Simulation summary

Formula & Symmetry & Case & Functional & Remark & Result \\
\hline
a-In-Zn-O (cation ratio In:Zn = 1:1) & - & Zn atom (neighbours O at 1.94, 1.95, 1.97 and 2.03 Å; nearest metal Zn at 2.82 Å; 4.09 Å from the defect) at interstitial H (charge 0; as H on metal; nearest metals Zn at 1.7 Å, In at 2.1 Å, Zn at 2.4 Å, Zn at 2.9 Å and In at 3.0 Å) & r2SCAN & a learned potential made the glass; the structure isn't a minimum in HSE06; the isotropic part lacks core polarization; this form is never the stable one in HSE06 & isotropic ⁶⁷Zn hyperfine coupling 2.2 MHz; principal ⁶⁷Zn hyperfine value (smallest in size) -0.3 MHz; principal ⁶⁷Zn hyperfine value (middle in size) 1.6 MHz; principal ⁶⁷Zn hyperfine value (largest in size) 5.2 MHz \\
one Ir atom on suspended single-layer 1T-SnS$_2$ with a closest-spaced pair of V_S, one per face & - & as adsorbed & r2SCAN+rVV10 & - & Bader charge of Ir -0.38 e; Hirshfeld moment of Ir 0.04 μB; net spin moment 1 μB; shortest Ir-S distance 2.36 Å; shortest Ir-Sn distance 2.48 Å \\
zincite (zinc(II) oxide) & - & Ag atom occupying a Zn lattice site, charge 0, spin 1/2, about C3v symmetry, nucleus: O with 4 Zn at 1.97 Å, 4.96 Å from the atom with the most spin, mean of 3 alike & PBEsol on HSE06 geometries & - & isotropic ¹⁷O hyperfine coupling a -2.45 MHz; axial ¹⁷O hyperfine coupling b (A∥ = a + 2b) -2.42 MHz; quadrupole coupling eQVzz/h of ¹⁷O -0.18 MHz; net spin on the atom (in its Voronoi cell) 0.015 electrons \\
gaseous triisobutylaluminium (Al(iBu)3) & - & C atom (bonded to 3 H and C; one of 6 alike), isolated molecule & r2SCAN on r2SCAN+rVV10 geometries & - & Bader charge of C (ground state) 0.00 e; Bader charge of C (with the core hole, counting its charge) -1.08 e; range of the initial-state C 1s shifts over the like atoms (highest less lowest) 0.42 eV \\
an SnS-type monolayer of GeSe & - & at +4% strain along the armchair axis with the other axis held, in a form with the cell's two metals shifted opposite ways, on the polar form's lattice & r2SCAN+rVV10 & not checked against measurements & energy relative to the polar form 233.34 meV per 4-atom cell \\
HCHO(ads) on Si-terminated MoSi$_2$(112), tetragonal phase & - & - & RPBE//rev-vdW-DF2 & the same calculation in rev-vdW-DF2 missed its lab check on binding energies & harmonic free energy of adsorption at 10 Pa (200 °C) 0.15 eV; harmonic free energy of adsorption at 10 Pa (300 °C) 0.41 eV; harmonic free energy of adsorption at 10 Pa (400 °C) 0.67 eV \\
a free-standing (-111) film of 5 cation layers cut from monoclinic (P21/c) HfO2 & - & with 4 HF taken up on each face per 44 Å² cell & r2SCAN+rVV10 & not checked against measurements & mean bond length of F bound to 1 cation (at the surface) 2.02 Å; mean Bader charge of F bound to 1 cation (at the surface) -0.75 e; mean bond length of F bound to 2 cations (at the surface) 2.19 Å; mean Bader charge of F bound to 2 cations (at the surface) -0.77 e; mean bond length of F bound to 3 cations (at the surface) 2.22 Å; mean Bader charge of F bound to 3 cations (at the surface) -0.78 e \\
reaction CH* → C* + H* on Si-terminated C49-TiSi2(021) (axes a < c < b) & - & - & r2SCAN+rVV10//rev-vdW-DF2 & not checked against measurements & reaction energy (each species adsorbed separately) 0.19 eV \\
titanium trialuminide & I4/mmm & Al3Ti-type structure & PBEsol on rescaled r2SCAN geometries & not checked against measurements & bulk ballistic conductance per area at 300 K (along [001]) 0.501 ×10¹⁵ S/m² \\
Cu$_2$O(100) with 5.6 bridging OH per 100 Å² (model for the native oxide on copper) & - & reaction aniline → NHPh* + H* (by N-H scission), surface cell area 1.43 nm², p = 10 Pa & transition-state theory on rev-vdW-DF2//r2SCAN+rVV10 & this method missed its lab check on sticking probabilities; the product can fall back, so it assumes a further step that takes 1 s; with estimated vibrations & log10 of the net rate per site in s⁻¹, ignoring competing reactions (150 °C) -5.1; log10 of the net rate per site in s⁻¹, ignoring competing reactions (250 °C) -6.9; log10 of the net rate per site in s⁻¹, ignoring competing reactions (350 °C) -8.0; log10 of the net rate per site in s⁻¹, ignoring competing reactions (450 °C) -8.8 \\
In-doped wurtzite GaN with In on 33.3% of cation sites & - & (0001) film, -2% biaxial strain, one Ga$_{32}$In$_{16}$N$_{48}$ SQS & PBEsol & not checked against measurements & static permittivity perpendicular to c (at fixed strain) 10.99; static permittivity along c (at fixed strain) 12.41 \\
InGaZnO$_4$ in a low-density amorphous state at 5.53 g/cm³ & - & In atom (neighbours O at 2.04, 2.17, 2.28, 2.45 and 2.47 Å; nearest metal Zn at 2.80 Å; 2.12 Å from the defect) with the most spin in its sphere at an O vacancy holding one H (charge 0; as H on metal; the missing O was bonded to 1 In and 2 Zn; nearest metals Zn at 1.3 Å, Zn at 2.1 Å, In at 2.1 Å, Ga at 3.1 Å and Zn at 3.7 Å) & LAK on r2SCAN geometries & a learned potential made the glass; it may ionize in a larger cell; this form is never the stable one in HSE06 & net s spin on the atom (in its PAW sphere) 0.135 electrons; net p spin on the atom (in its PAW sphere) 0.067 electrons; net d spin on the atom (in its PAW sphere) 0.002 electrons \\